DFT results

Calculations on FeNi3Zn2 in P4/mmm with r²SCAN yield an average Bader volume of Fe of 10.7 Å3, an average Bader volume of Ni of 12.0 Å3 and an average Bader volume of Zn of 11.2 Å3.
With r²SCAN, we obtain for recoil-free γ-ray resonance absorption by europium-151 in EuFe4Sb12 in Im-3 an isomer shift at Eu nuclei (EuF3 standard) of -11.4 mm/s and a Eu quadrupole coupling constant of 0.00 mm/s.
With r2SCAN+rVV10, we obtain for C6H4BF3N2Se in P-1 a single-crystal elastic constant C24 of 2.5 GPa, a single-crystal elastic constant C25 of -2.2 GPa, a single-crystal elastic constant C26 of 2.3 GPa, a single-crystal elastic constant C34 of -4.8 GPa, a single-crystal elastic constant C35 of -1.0 GPa and a single-crystal elastic constant C36 of -1.8 GPa.
With r²SCAN, we obtain for Hf2CuGe2 in C2/m a single-crystal elastic constant C44 of 107 GPa, a single-crystal elastic constant C55 of 70.5 GPa, a single-crystal elastic constant C66 of 88.7 GPa, a single-crystal elastic constant C15 of -1.2 GPa, a single-crystal elastic constant C25 of 2.7 GPa and a single-crystal elastic constant C35 of -0.3 GPa.